DFT results

Q: What does DFT-PBE give for Sn2CSi [Pmm2] (remark: doubtful: it relaxed to a cell whose proportions differ from the given one's by over 8%)?
A: The formation energy is 0.47 eV/atom.

Task: estimate the DFT-r2SCAN result for ScMnO3 [P6_3/mmc] (remark: doubtful: it includes the strain energy of another functional's geometry).
Answer: formation energy -2.97 eV/atom